Formula	Symmetry	Case	Theory	Result
In$_2$Sc$_6$N	Fm$\bar{3}$m	+3% isotropic strain within the (111) plane	r2SCAN meta-GGA	length of lattice vector a 9.161 Å; ρ 4.441 g cm⁻³; mean nearest-neighbour distance 2.438 Å; minimum distance from Sc to its nearest neighbors 2.223 Å; longest Sc–neighbour distance in the first coordination sphere 2.223 Å; strain component in the direction normal to (111) -1.200 %
La2Y2In2O	I4/mmm	-	optB86b-vdW	mean density of states in a window of roughly ±0.2 eV centred on E$_F$ 0.681 states/eV per atom